monoclinic HfO2 [P21/c], S on O's site next to Si on Hf's site, charge -1, spin 1/2, on the O site with 4 Hf at a mean 2.20 Å, about C1 symmetry, nucleus: Si with 3 O at 1.66 to 1.70 Å and 1 S at 2.26 Å, part of the defect and with the most spin / DD-PBE0 on HSE06 geometries (remark: this charge is never the stable one) / net spin on the atom (in its Voronoi cell): 0.394 electrons
zinc-blende SiGe [F-43m], Fe on Si's site, an ordered alloy, charge 0, spin 2, about C3v symmetry, nucleus: Ge with 3 Si at 2.39 to 2.40 Å and 1 Fe at 2.47 Å, 2.47 Å from the atom with the most spin / r2SCAN on HSE06 geometries (remark: a mean over unlike nuclei or directions) / net spin on the atom (in its Voronoi cell): -0.034 electrons
zircon-type hafnium silicate, Si-on-Hf antisite defect next to a Si-on-Hf antisite defect (Si_Hf–Si_Hf), charge +3, spin 3/2, about C1 symmetry, nucleus: Si with 4 O at 1.60 to 1.67 Å, part of the defect, 4.03 Å from the atom with the most spin / r2SCAN on HSE06 geometries / net spin on the atom (in its Voronoi cell): 0.000 electrons
diamond (carbon), O at a substitutional site next to Mg at a substitutional site (O_C–Mg_C), charge +1, spin 3/2, about Cs symmetry, nucleus: C with 4 C at 1.52 to 1.55 Å, 5.38 Å from the atom with the most spin, mean of 2 alike / r2SCAN on HSE06 geometries (remark: the ground state is unsure) / net spin on the atom (in its Voronoi cell): 0.040 electrons
4H-silicon carbide, P at the Si position next to P at the C position (P_Si–P_C), 4H polytype, charge +1, spin 1/2, on the hexagonal site of C and the quasi-cubic site of Si, about Cs symmetry, nucleus: Si with 4 C at 1.87 to 1.91 Å, 3.11 Å from the atom with the most spin, mean of 2 alike / r2SCAN on HSE06 geometries (remark: this charge is never the stable one) / net spin on the atom (in its Voronoi cell): 0.013 electrons
silicon, interstitial Ni next to B at a substitutional site (Ni_i–B_Si), charge 0, spin 1/2, about Cs symmetry, nucleus: Si with 1 B at 2.17 Å, 3 Si at 2.38 to 2.42 Å and 1 Ni at 2.54 Å, 2.54 Å from the atom with the most spin / PBEsol on HSE06 geometries (remark: another electronic state than HSE06's) / net spin on the atom (in its Voronoi cell): 0.014 electrons
wurtzite GaN [P63mc], Li on Ga's site next to interstitial F, charge -2, spin 1/2, about Cs symmetry, nucleus: F with 1 Li at 1.76 Å, part of the defect, 2.18 Å from the atom with the most spin / HSE / net spin on the atom (in its Voronoi cell): 0.082 electrons / net s spin on the atom (in its PAW sphere): 0.003 electrons / net p spin on the atom (in its PAW sphere): 0.075 electrons
HZO [Pc], interstitial H next to Sc at the Hf position (H_i–Sc_Hf), polar orthorhombic phase, Hf and Zr in alternate (001) planes, charge -1, spin 1/2, about C1 symmetry, nucleus: Zr with 7 O at 2.05 to 2.25 Å, 3.54 Å from the atom with the most spin / DD-PBE0 on HSE06 geometries (remark: this charge is never the stable one) / net spin on the atom (in its Voronoi cell): 0.018 electrons
aluminum nitride, Ti at the Al position next to Si at the Al position (Ti_Al–Si_Al), charge +1, spin 1/2, about C1 symmetry, nucleus: Si with 4 N at 1.75 to 1.78 Å, part of the defect, 3.19 Å from the atom with the most spin / PBEsol on HSE06 geometries / net spin on the atom (in its Voronoi cell): 0.011 electrons
ZrSiO4 [I41/amd], vacancy of O next to a vacancy of O, charge +1, spin 1/2, about C2v symmetry, nucleus: Zr with 6 O at 2.11 to 2.23 Å, 2.95 Å from the atom with the most spin / HSE / net spin on the atom (in its Voronoi cell): 0.148 electrons / net s spin on the atom (in its PAW sphere): 0.005 electrons / net d spin on the atom (in its PAW sphere): 0.087 electrons / net f spin on the atom (in its PAW sphere): 0.001 electrons
hexagonal La2O3 [P-3m1], Bi on La's site, charge +1, spin 1/2, about C3v symmetry, nucleus: La with 7 O at 2.37 to 2.77 Å, 4.67 Å from the atom with the most spin, mean of 3 alike / r2SCAN on HSE06 geometries (remark: this charge is never the stable one) / net spin on the atom (in its Voronoi cell): 0.001 electrons
rutile tin dioxide, Zn at the Sn position (Zn_Sn), charge -1, spin 1/2, about Cs symmetry, nucleus: Sn with 6 O at 1.99 to 2.16 Å, 2.16 Å from the atom with the most spin / r2SCAN on HSE06 geometries / net spin on the atom (in its Voronoi cell): -0.007 electrons